Mg2TiGeO6 [R3, rhombohedral] was studied in DFT (PBE), where its computed smallest direct gap equals 3.210 eV.
MgI2 (magnesium diiodide) [R-3m, rhombohedral] (biaxially strained by +1.5% in the (0001) plane) was studied in r2SCAN+rVV10, where its computed smallest direct gap equals 4.119 eV.